Calculated properties

| compound | space group | system | functional | remark | result | expt. |
|---|---|---|---|---|---|---|
| RbKSb2S4 | C2 | Sn substituting for Sb (site 2 of 2), 1 in 8 | TASK | - | net spin magnetization integrated over the cell 1 Bohr magnetons; maximum local spin moment 0.275 Bohr magnetons | - |
| V2GaC MAX phase | - | scandium incorporated on the gallium sublattice, 1 of 8 replaced | PBEsol+DMFT | - | largest local d moment surviving at long times in the paramagnet 0.197 Bohr magnetons; max. instantaneous d moment 1.802 Bohr magnetons | - |
| VNi5(1 0 0) slab | Cmmm, #65 | thickness t = 3.5 Å | PET-OMat-S (machine-learned potential) | - | surface energy 2.5 J/m^2 | - |
| Ba2Au6Ge3(10-10) slab | P-62m, #189 | thickness t = 20.5 Å | SG4 | - | work function Φ 3.1 eV | - |
| ordered In0.2Al0.8P(1 0 0) slab | I-4, #82 | thickness t = 8.8 Å | DFT-r2SCAN | - | surface energy 1.7 J/m^2 | - |
| HfMoSb | I4/mmm | - | TPSS | - | electronic DOS in a window of about ±0.4 eV centered on the Fermi energy 0.387 states/eV per atom | - |
| Ba3ZrFe2O9 | P-3m1, #164 | sulfur incorporated on the oxygen sublattice (next to 2 Fe), 11.1% S doping | GAM | doubtful: the moment doesn't fit the electron count, so bands are partly filled on this k-mesh | calculated E_gap (HOMO-LUMO) 0.000 eV | - |
| W4STe7 | Cm | Sb substituting for Te (site 2 of 7), 1 in 14 | DFT-HSE06 | - | calculated largest gap near E_F 0.774 eV; calculated E_gap (HOMO-LUMO) 0.000 eV | - |
| InAl2B3N6 | Cm | neutral N vacancy (site 1 of 6), 36-atom cell, from the pure elements | WC | doubtful: it includes the strain energy of another functional's geometry | defect formation energy 3.6 eV | - |
| NiGaSnSiO6 | R3, #146 | - | vdW-DF2 | doubtful | heat of formation -1.7 eV/atom | - |
| ordered GaP0.125As0.875 | Fmm2, #42 | tellurium incorporated on the arsenic sublattice (site 1 of 3), 1 of 21 replaced | DFT-HSE06 | - | calculated largest gap near E_F 1.358 eV; calculated E_gap (HOMO-LUMO) 0.000 eV | - |
| BaCu2P4 | Fddd, #70 | - | DFT-r2SCAN | - | volume per atom 19 A^3/atom | - |
| Mo2S3Te | C2/m | sheet, 2 layers | rVV10 | doubtful | conduction-band effective mass 0.69 m_0 | - |
| VGaO2 | - | (11-20) surface slab, roughly 8 angstroms thick, using the ordered phase's crystallographic axes | LDA+U | - | electronic DOS in a window of about ±0.2 eV centered on the Fermi energy 0.284 states/eV per atom | - |
| Hf2Zr2MoWIr2 | P-4m2, #115 | - | DFT-HSE06 | - | calculated energy gap 0.0 eV | - |
| MnIrCl6 | C2 | sheet, 1 layer | HLE17 | - | electron affinity 8.5 eV | - |
| Ti2Pd3Te8Se2 | P3m1 | - | HSE06+D3(BJ) | - | electronic DOS in a window of about ±0.4 eV centered on the Fermi energy 0.429 states/eV per atom | - |
| MgY2 | P4/mmm | (110) surface, 7.8 Å film | PET-MAD-S 1.6 (machine-learned potential) | - | surface energy 1.0 J/m^2 | - |
| Rb2GeBr2I2(1 0 0) slab | I4/mmm, #139 | thickness t = 13.6 Å | DFT-HSE06 | - | electron affinity 3.4 eV | - |
| Na2NiFeF7 weberite | - | neutral missing iron atom, 44 atoms/cell | HSEsol | not the ground state | net spin magnetization integrated over the cell 20 Bohr magnetons; maximum local spin moment 4.255 Bohr magnetons | - |
| SrRuCoO6 | P312, #149 | neutral interstitial oxygen, 27 atoms/cell | DFT-r2SCAN | doubtful | net spin magnetization integrated over the cell 3 Bohr magnetons; maximum local spin moment 1.216 Bohr magnetons | - |
| SnGe2 | Imma | (110) surface, 9.9 Å film, hydrogen-capped | DFT (LDA) | - | ionisation energy 4.8 eV | - |
| NiAu7 | Fm-3m | - | rMS-RPBEl | doubtful: the average over energy may be far from the value at the Fermi level itself, and can even change the other way | electronic DOS in a window of about ±0.4 eV centered on the Fermi energy 0.530 states/eV per atom | - |
| CaInF6 | Fm-3m, #225 | - | DFT-PBEsol | - | heat of formation -2.6 eV/atom | - |
| dichromium boride (Cr2B) | I4/mcm, #140 | (1 0 0) surface plane, thickness t = 5.1 Å | PBEsol+SOC | doubtful: it includes the strain energy of another functional's geometry | surface energy 4.7 J/m^2 | - |
| Ca2LaInSeS3 | Pm, #6 | - | DFT-r2SCAN | - | volume per atom 26 A^3/atom | - |
| GeS2 | I-42d | Nb substituting for Ge, 1 in 10 | DFT-r2SCAN | - | calculated largest gap near E_F 1.257 eV; calculated E_gap (HOMO-LUMO) 0.920 eV | undoped GeS2 (amorphous): optical gap = 3.15 eV |
| AlN | F-43m | Mo substituting for Al, 1 in 16 | DFT-r2SCAN | - | net spin magnetization integrated over the cell 3 Bohr magnetons | - |
| NaLi2LaP2(11-20) slab | P-3m1, #164 | thickness t = 4.3 Å | HSE12 | - | calculated lowest direct band-gap energy E_dir 2.189 eV | - |
| ordered InAs0.2Sb0.8 | Imm2, #44 | - | DFT-HSE06 | - | calculated energy gap 0.2 eV | - |
| Fe2B3 | P6_3/mmc, #194 | nickel incorporated on the iron sublattice, 6.25% Ni doping | TM | - | electronic DOS in a window of about ±0.4 eV centered on the Fermi energy 0.382 states/eV per atom | - |
| ferroelectric LN | - | arsenic incorporated on the niobium sublattice, 1 of 8 replaced | DFT (LDA) | doubtful: it includes the strain energy of another functional's geometry | substitutional energy 5.9 eV | - |